CsO2Cl [Cmcm] | DFT-PBEsol | static dielectric constant 7
aluminum tantalate [P2/c] | DFT-r2SCAN | static dielectric constant 19
calcium pyrotantalate [Fd-3m] | DFT-PBEsol (remark: doubtful: two programs disagree under PBEsol) | static dielectric constant 61; vs measured: Ca2Ta2O7 (monoclinic weberite polytype): static permittivity = 22.6 (ceramic, microwave frequency, corrected for porosity)
Hf3PbO8 [Immm], -2% (001) biaxial strain | DFT-r2SCAN | static dielectric constant 23
α-Al4SiC4 | DFT-r2SCAN | static dielectric constant 14
K2NiF4-type Ba2ZrO4 | DFT-r2SCAN | static dielectric constant 35
lutetium niobate [F-43m] | DFT-PBEsol | static dielectric constant 4; vs measured: LuNbO4 (C2/c): static permittivity = 17.4 (ceramic, microwave frequency (GHz))
CsAuSe3 [C2/c] | DFT-r2SCAN | static dielectric constant 9
Mg4TiSiO8 [F-43m] | DFT-PBEsol | static dielectric constant 9
CaSe [P63/mmc] | DFT-PBEsol | static dielectric constant 8; vs measured: CaSe (Fm-3m): static permittivity = 7.8
K3AgZn2Se4 [Cm] | DFT-r2SCAN | static dielectric constant 11
Al5P2AsN2 [I-4m2], P = 1.5 GPa | r²SCAN+D4 | static dielectric constant 11